{"compound": "a-Si60H27N13 (density 1.966 g/cm³)", "method": "r2SCAN+rVV10", "remark": "a learned potential made the glass", "mean Born effective charge (BEC) on hydrogen atoms [e]": -0.45, "mean Born effective charge (BEC) on nitrogen atoms [e]": -2.81, "mean Born effective charge (BEC) on silicon atoms [e]": 0.80}